Crystal; System; Method; CuO kinetic energy perpendicular to the surface at 129.76 fs [eV]; CuO kinetic energy perpendicular to the surface at 176.45 fs [eV]
O-modified Cu(111) (1.5 O nm⁻² added to the bare surface); recoil ejection of CuO from the surface, kick along the outward normal to the group CuO as a whole with ligands that it shared with its neighbours, which has 9 Cu-Cu and 2 O-Cu bonds to the surface and whose Cu lies 1.09 Å below the highest atom, 0.66 nm² cell at 0 K, one trajectory after a recoil of 7.744 eV; r²SCAN molecular dynamics; 0.84; 0.25